GGA-PBE predicts that orthorhombic Mg6CuSn in Amm2, no. 38 has a cell volume per atom of 21.3 A^3/atom.